Computed values

Q: What does r²SCAN+rVV10 give for an α-phase In2Se3 monolayer (at +1% biaxial strain, uniform polarization reversal at fixed lattice, starting with the fourfold metal below and sixfold above, s is the path length over all atoms) (remark: not checked against measurements)?
A: The electrostatic potential step ΔV at path length s = 1.9 Å (upper minus lower vacuum) is -0.65 V, the electrostatic potential step ΔV at path length s = 2.31 Å (upper minus lower vacuum) is -0.32 V and the electrostatic potential step ΔV at path length s = 2.56 Å (upper minus lower vacuum) is 0.00 V.